Within HSE06 ΔSCF on r2SCAN+rVV10 geometries, a C atom (in C8H25HfN4; bonded to 3 H and N; one of 8 alike) of reacted Hf(NMe2)4 (turned into C8H25HfN4 (with H from the slab, on O and Ti)) on hydroxylated anatase TiO<sub>2</sub>(001) at a terminal OH coverage of 4.7 nm⁻² (coverage 0.78 per nm²) (remark: its lab check passed, but had no case like this; the real surface's full reconstruction is left out; other products may be lower) is found to have a binding energy E<sub>b</sub> of the carbon 1s level with respect to the vacuum level of the surface without adsorbates (calibrated to one measured line) of 290.70 eV.